DFT results

Fm-3m Pt(100) on Pm-3m LuMg(100)
functional: r2SCAN+rVV10
work of separation: 5.51 J/m²
shortest distance across: 2.49 Å
contact potential: 2.60 eV